compound	space group	functional	result
RhPt₃Si₄	Pm, monoclinic	DFT (r2SCAN)	ωp 4.28 eV; rms Fermi velocity ⟨v_F²⟩^(1/2) 6.81 ×10⁵ m/s; λ × ρ0 19.4 ×10⁻¹⁶ Ω m²; minimum unscreened plasma frequency 3.83 eV; ħω_p (max) 4.89 eV; product of resistivity and electron mean free path along the most favourable axis 16.0 ×10⁻¹⁶ Ω m²
Ca₆AuIn₅	Cmmm, orthorhombic	DFT (r2SCAN)	ωp 5.08 eV; rms Fermi velocity ⟨v_F²⟩^(1/2) 7.39 ×10⁵ m/s; λ × ρ0 15.3 ×10⁻¹⁶ Ω m²; minimum unscreened plasma frequency 4.87 eV; ħω_p (max) 5.21 eV; product of resistivity and electron mean free path along the most favourable axis 14.4 ×10⁻¹⁶ Ω m²
HoRu3B2	P6/mmm	DFT (r2SCAN)	ωp 4.50 eV; rms Fermi velocity ⟨v_F²⟩^(1/2) 4.16 ×10⁵ m/s; λ × ρ0 11.2 ×10⁻¹⁶ Ω m²; minimum unscreened plasma frequency 3.94 eV; ħω_p (max) 5.45 eV; product of resistivity and electron mean free path along the most favourable axis 8.79 ×10⁻¹⁶ Ω m²
Y₂ZrIr₂In₃	Amm2, orthorhombic	DFT (r2SCAN)	ωp 3.60 eV; rms Fermi velocity ⟨v_F²⟩^(1/2) 4.43 ×10⁵ m/s; λ × ρ0 18.7 ×10⁻¹⁶ Ω m²; minimum unscreened plasma frequency 2.81 eV; ħω_p (max) 4.72 eV; product of resistivity and electron mean free path along the most favourable axis 12.4 ×10⁻¹⁶ Ω m²
Sr₂Au₂Al	Fdd2, orthorhombic	DFT (r2SCAN)	ωp 3.30 eV; rms Fermi velocity ⟨v_F²⟩^(1/2) 4.04 ×10⁵ m/s; λ × ρ0 20.1 ×10⁻¹⁶ Ω m²; minimum unscreened plasma frequency 2.18 eV; ħω_p (max) 4.34 eV; product of resistivity and electron mean free path along the most favourable axis 11.9 ×10⁻¹⁶ Ω m²
Ti₂MnPt₉	P4/mmm, tetragonal	DFT (r2SCAN)	ωp 3.28 eV; rms Fermi velocity ⟨v_F²⟩^(1/2) 3.28 ×10⁵ m/s; λ × ρ0 17.3 ×10⁻¹⁶ Ω m²; minimum unscreened plasma frequency 3.11 eV; ħω_p (max) 3.37 eV; product of resistivity and electron mean free path along the most favourable axis 16.4 ×10⁻¹⁶ Ω m²
Ag₇Zn	Fm3̄m, cubic	DFT (r2SCAN)	ωp 8.35 eV; rms Fermi velocity ⟨v_F²⟩^(1/2) 13.3 ×10⁵ m/s; λ × ρ0 9.63 ×10⁻¹⁶ Ω m²
MnRhP	Pnma, orthorhombic	DFT (r2SCAN)	ωp 2.92 eV; rms Fermi velocity ⟨v_F²⟩^(1/2) 3.49 ×10⁵ m/s; λ × ρ0 23.2 ×10⁻¹⁶ Ω m²; minimum unscreened plasma frequency 2.67 eV; ħω_p (max) 3.29 eV; product of resistivity and electron mean free path along the most favourable axis 17.8 ×10⁻¹⁶ Ω m²
V₆W₅Ru	Immm, orthorhombic	DFT (r2SCAN)	ωp 6.32 eV; rms Fermi velocity ⟨v_F²⟩^(1/2) 6.66 ×10⁵ m/s; λ × ρ0 8.61 ×10⁻¹⁶ Ω m²; minimum unscreened plasma frequency 6.07 eV; ħω_p (max) 6.63 eV; product of resistivity and electron mean free path along the most favourable axis 7.93 ×10⁻¹⁶ Ω m²
La₂Cu₂SnGe	P6̄m2, hexagonal	DFT (r2SCAN)	ωp 2.02 eV; rms Fermi velocity ⟨v_F²⟩^(1/2) 4.10 ×10⁵ m/s; λ × ρ0 56.4 ×10⁻¹⁶ Ω m²; minimum unscreened plasma frequency 0.83 eV; ħω_p (max) 2.41 eV; product of resistivity and electron mean free path along the most favourable axis 41.7 ×10⁻¹⁶ Ω m²
VSnSb	Fddd	DFT (r2SCAN)	ωp 1.96 eV; rms Fermi velocity ⟨v_F²⟩^(1/2) 2.24 ×10⁵ m/s; λ × ρ0 33.4 ×10⁻¹⁶ Ω m²; minimum unscreened plasma frequency 1.51 eV; ħω_p (max) 2.52 eV; product of resistivity and electron mean free path along the most favourable axis 21.1 ×10⁻¹⁶ Ω m²
Au5Zn6Ga	Cmmm	DFT (r2SCAN)	ωp 7.46 eV; rms Fermi velocity ⟨v_F²⟩^(1/2) 12.2 ×10⁵ m/s; λ × ρ0 11.2 ×10⁻¹⁶ Ω m²; minimum unscreened plasma frequency 7.11 eV; ħω_p (max) 7.70 eV; product of resistivity and electron mean free path along the most favourable axis 10.5 ×10⁻¹⁶ Ω m²